| formula | symmetry | case | method | remark | result |
|---|---|---|---|---|---|
| monoclinic gallium(III) oxide | - | O-site N (N_O), charge 0, spin 1/2, on the O site with 3 Ga at a mean 1.87 Å, about Cs symmetry, nucleus: Ga with 3 O at 1.84 to 1.87 Å and 1 N at 1.88 Å, 1.88 Å from the atom with the most spin, mean of 2 alike | DD-PBE0 on HSE06 geometries | - | ⁶⁹Ga quadrupole coupling constant 15.9 MHz; local spin population from Voronoi analysis -0.001 electrons |
| WHBr* dissociation to WBr* + H* at the (110) surface of tungsten | - | - | harmonic transition-state theory on RPBE//rev-vdW-DF2 | - | base-10 logarithm of the forward reaction rate constant in s⁻¹ at 200 °C 9.6; base-10 logarithm of the forward reaction rate constant in s⁻¹ at 300 °C 10.2; base-10 logarithm of the forward reaction rate constant in s⁻¹ at 400 °C 10.7; 300 °C reverse rate constant per site at unit coverages, log10(k/s⁻¹) 9.5 |
| gas-phase reaction ZrEtCl3 → ZrCl3 + Et | - | - | a collision-limit estimate on ωB97M-V//PBE0-D3(BJ) | not checked against measurements | log10 k∞ (s⁻¹), upper bound, 200 °C -11.2; log10 k∞ (s⁻¹), upper bound, 300 °C -6.0; log10 k∞ (s⁻¹), upper bound, 400 °C -2.3 |
| 4H-silicon carbide | P6_3mc | C-site Sn (Sn_C), 4H polytype, hexagonal (h) C site, charge +2, no free-carrier scattering, 1e20 defects/cm³, averaged over directions | PBEsol (partly with r2SCAN force constants) + T-matrix and Boltzmann transport | the same calculation in r2SCAN missed its lab check on dopants that give free carriers; rough, as its electronic state depends on the k-points; the force constants are rough; sensitive to a small gap between the defect's levels | κL (300 K, defect mass perturbation only) 149 W/(m K) |
| alpha-stannous oxide | P4/nmm | Pt at an interstitial site (Pt_i), in the growth that favours it most, with chemical potentials relative to the elements of -1.37 eV for Pt | r2SCAN+rVV10 with HSE06 band edges | an unsure finite-size correction; a lower state may be missing; not checked against measurements | defect formation energy ΔHD,q (q = +2, EF = EV) 3.48 eV; defect formation energy ΔHD,q (q = +1, EF = EV) 3.01 eV; defect formation energy ΔHD,q (q = 0, EF = EV) 2.96 eV; defect formation enthalpy with the Fermi energy at midgap 2.96 eV |
| single gas-phase pair of neutral Ag and Cs atoms | - | lowest electronic state found, relative to the separate atoms | scalar-relativistic ωB97M-V | not checked against measurements | interatomic potential at 1.4 Å 50.62 eV; interatomic potential at 1.5 Å 33.65 eV; interatomic potential at 1.6 Å 22.42 eV; interatomic potential at 1.8 Å 9.847 eV; interatomic potential at 2 Å 4.079 eV; interatomic potential at 2.2 Å 1.326 eV |
| a-Al2O3 with 7.2 OH/nm² | - | etch step *Al + *OH + HCl(g) + H2O(g) → *Al-Cl + H2O(g) + H2O(g) (HCl turning OH into H2O, with H2O as the proton's relay), 1.11 nm² cell | HSE06-D3(BJ)//r2SCAN+rVV10 | not checked against measurements; one patch of a glass that a learned potential made; other bonds change too; the surface is metastable, as it has a lower form | ΔE_rxn (separated reactants → separated products) -0.54 eV; energy of the adsorbed products relative to the separated reactants, before desorption -1.65 eV; total desorption energy of both gaseous products 1.12 eV |
| GaAs | F-43m | slip by 1/2[1-10] on (111), in the shuffle set | LDA on r2SCAN geometries | not checked against measurements | unstable stacking-fault energy, also relaxed sideways 1098 mJ/m² |
| dimerized (100) face of Si0.5Ge0.5, each dimer carrying OH on its silicon atom and H on its germanium atom, with the OH groups zigzagging from side to side along the row | - | C atom (in C3H9Si; bonded to 3 H and Si; one of 3 alike) of the adsorbed product of the step O-H* + SiMe3(NMe2) → O-SiMe3* + HNMe2, coverage 0.82 per nm² | r2SCAN+rVV10 | one random arrangement of the alloy; the product may have lower forms | shortest C-H bond distance 1.09 angstrom; largest bond length d(C–H) 1.10 angstrom; bond distance R(C–Si) 1.87 angstrom; height along the surface normal, measured from the adsorbate-free slab's topmost heavy atom 0.8 angstrom |
| an adlayer of atomic C on Ni-terminated δ-Ni2Si(100) (axes b < a < c) | - | 1.05 nm² cell | rev-vdW-DF2 | the surface itself rearranges | work function Φ at 3.8 nm⁻² 5.17 eV; mean net charge per adsorbate from Bader analysis, coverage 3.8 per nm² -1.17 e; work function Φ at 5.7 nm⁻² 5.25 eV; mean net charge per adsorbate from Bader analysis, coverage 5.7 per nm² -1.18 e |
| Rh2Si | Pnma | (001) surface, outer planes as cut: Si/Rh/Rh/Si at depths of 0.0/0.3/1.3/1.6 Å, axes: 5.5 × 3.9 × 7.4 Å | optB88-vdW//rev-vdW-DF2 | not checked against measurements | surface energy per unit area (at mid-range chemical potentials) 2.17 J m⁻² |
| substitutional N on the O site in amorphous In-Zn-O (In:Zn = 5:1) | - | at an O site originally bonded to In at 2.08 Å, In at 2.13 Å, In at 2.17 Å, In at 2.27 Å | DFT (r2SCAN) | a learned potential made the glass; not checked against measurements, and a related check on crystals missed; a single hole may be bound too weakly; one site in one model | correlation energy U including structural relaxation -0.01 eV |